Computed values

r2SCAN meta-GGA run on Sr2FeIrO6 (space group C2/m, No. 12) (remark: the magnetic order is undecided) finished: largest atomic magnetic moment = 3.81 Bohr magnetons, spontaneous magnetization = 0.47 T, abs((N_↑ − N_↓)/(N_↑ + N_↓)) at E_F = 100 %, min(E_non-FM) − E_FM = 3 meV per magnetic atom